Calculated properties

clean Co(0001), reaction [C4H9S]* + MoO2Cl2 → Cl* + [C4H9S]MoO2Cl at a full inhibitor layer of butanethiol (bound by BuSH → C4H9S* + ½ H2; 6.1 per nm²), 1.47 nm² periodic slab model / rev-vdW-DF2//r2SCAN+rVV10 (remark: not checked against measurements) / ΔE<sub>rxn</sub> (separated reactants → adsorbed products): 0.95 eV
the reaction CH3NH2* → CH2NH2* + H* on Ni(111) / rev-vdW-DF2 (remark: not checked against measurements) / reaction energy E<sub>rxn</sub>, non-interacting separate adsorbates: 0.09 eV
splitting of SiH<sub>3</sub>SiH* into SiH<sub>3</sub>* and SiH* on the C54-TiSi<sub>2</sub>(111) surface with silicon as the outermost layer / r2SCAN+rVV10//rev-vdW-DF2 (remark: not checked against measurements) / reaction energy E<sub>rxn</sub>, non-interacting separate adsorbates: -0.03 eV
hydroxylated m-ZrO<sub>2</sub>(-111) with 4.5 bridging OH/nm², reaction O-H* + MoCl5 → O-MoCl4* + HCl at a full inhibitor layer of acetylacetone (enol) (bound by Hacac + OH* → C5H7O2* + H2O; 3.0 per nm²), less one molecule per cell,, 1.33 nm² periodic slab model / rev-vdW-DF2//r2SCAN+rVV10 (remark: not checked against measurements; the reference layer relaxed to a lower form) / ΔE<sub>rxn</sub> (separated reactants → adsorbed products): -1.05 eV / reaction energy from the separated reactants to the separated products: -1.16 eV